1. PbCd3Se3Te [Pmm2], Sb_Te, 1 in 4: r2SCAN unit cell dimension a 4.455 angstrom, unit cell dimension b 9.133 angstrom, c lattice constant 6.465 angstrom, ⟨dNN⟩ (dopant site, 4-fold coordination) 2.757 angstrom, relative change in volume per atom -0.354 %
2. W2S3Te [P2/m], sheet, 3 layers: rVV10 orientationally averaged effective hole mass (harmonic average) 0.700 mₑ